Computed values

FeTe (space group Cmme), j: 0.74, double counting: fixed, bands: r2scan, kelvin: 600 by r2SCAN+DMFT at 600 K with J = 0.74 eV and a fixed double counting, paramagnetic, with an assumed rate for phonons => ρ (paramagnetic, DMFT, T = 600 K) 444 μΩ cm
LiNi3O4 (space group Pm-3m), double counting: following, bands: r2scan, kelvin: 600 by r2SCAN+DMFT at 600 K, paramagnetic, with an assumed rate for phonons => ρ (paramagnetic, DMFT, T = 600 K) 303 μΩ cm
FeAl (space group P4/mmm), j: 1.4, double counting: fixed, bands: r2scan, kelvin: 600 by r2SCAN+DMFT at 600 K with J = 1.4 eV and a fixed double counting, paramagnetic, with an assumed rate for phonons => ρ (paramagnetic, DMFT, T = 600 K) 109 μΩ cm
ErCoGe (space group P-62m), j: 1.0, double counting: fixed, bands: r2scan, kelvin: 600 by r2SCAN+DMFT at 600 K with J = 1 eV and a fixed double counting, paramagnetic, with an assumed rate for phonons (remark: with mostly assumed scattering) => ρ (paramagnetic, DMFT, T = 600 K) 130 μΩ cm
Rh2VO6 (space group P42/mnm), double counting: fixed, bands: r2scan, kelvin: 600 by r2SCAN+DMFT at 600 K with a fixed double counting, paramagnetic, with an assumed rate for phonons (remark: with mostly assumed scattering) => ρ (paramagnetic, DMFT, T = 600 K) 322 μΩ cm, DMFT thermopower in the paramagnetic state at 600 K 25 uV/K
Fe4AsTe3 (space group P-43m), u: 9.0, double counting: fixed, bands: r2scan, kelvin: 600 by r2SCAN+DMFT at 600 K with U = 9 eV and a fixed double counting, paramagnetic, with an assumed rate for phonons => ρ (paramagnetic, DMFT, T = 600 K) 286 μΩ cm, DMFT thermopower in the paramagnetic state at 600 K -3 uV/K
MnIrO4 (space group Cmmm), u: 3.0, double counting: following, bands: r2scan, kelvin: 600 by r2SCAN+DMFT at 600 K with U = 3 eV, paramagnetic, with an assumed rate for phonons (remark: with mostly assumed scattering) => ρ (paramagnetic, DMFT, T = 600 K) 215 μΩ cm, DMFT thermopower in the paramagnetic state at 600 K -2 uV/K
MoPt2-type CrNi2 (space group Immm), j: 0.88, double counting: fixed, bands: r2scan, kelvin: 600 by r2SCAN+DMFT at 600 K with J = 0.88 eV and a fixed double counting, paramagnetic, with an assumed rate for phonons => ρ (paramagnetic, DMFT, T = 600 K) 74 μΩ cm
Nb4Fe5Sb4 (space group P-43m), j: 0.2, double counting: fixed, bands: r2scan, kelvin: 600 by r2SCAN+DMFT at 600 K with J = 0.2 eV and a fixed double counting, paramagnetic, with an assumed rate for phonons (remark: with mostly assumed scattering, and sensitive to the k-mesh) => ρ (paramagnetic, DMFT, T = 600 K) 1098 μΩ cm
V2MnCo2NiSb3 (space group Imm2), u: 3.0, double counting: fixed, bands: r2scan, kelvin: 600 by r2SCAN+DMFT at 600 K with U = 3 eV and a fixed double counting, paramagnetic, with an assumed rate for phonons => ρ (paramagnetic, DMFT, T = 600 K) 445 μΩ cm, DMFT thermopower in the paramagnetic state at 600 K -116 uV/K
Mn4AsTe2 (space group I4/mmm), double counting: fixed, bands: r2scan, kelvin: 600 by r2SCAN+DMFT at 600 K with no U on the anions and a fixed double counting, paramagnetic, with an assumed rate for phonons => ρ (paramagnetic, DMFT, T = 600 K) 934 μΩ cm, DMFT thermopower in the paramagnetic state at 600 K -29 uV/K
Hf2Co3Ni (space group R-3m), j: 1.4, double counting: fixed, bands: r2scan, kelvin: 600 by r2SCAN+DMFT at 600 K with J = 1.4 eV and a fixed double counting, paramagnetic, with an assumed rate for phonons (remark: with mostly assumed scattering) => ρ (paramagnetic, DMFT, T = 600 K) 58 μΩ cm, DMFT thermopower in the paramagnetic state at 600 K -21 uV/K